formula  case  theory  remark  200 °C forward rate constant, log10(k/s⁻¹)  300 °C forward rate constant, log10(k/s⁻¹)  400 °C forward rate constant, log10(k/s⁻¹)
the reaction Ni(CO)4* → Ni(CO)3* + CO* on Ni/Si-terminated NiSi(111) precovered with 5.2 Cl per nm²  1.16 nm² cell  harmonic transition-state theory on optB88-vdW//rev-vdW-DF2  the same calculation in rev-vdW-DF2 missed its lab check on clean surfaces' barriers; an adsorbed state may be short-lived; the barrier may be far too high, as the path may not begin at the reactant's lowest pose; the layer rearranges into a higher form than its reference, and a lower one may exist; the search may have missed a lower arrangement of the layer; the barrier may be far too high, as the top wasn't joined to the reactant; no saddle, as the path falls straight to the products; may be too fast, as any rise to the separated fragments isn't counted  0.5  2.3  3.6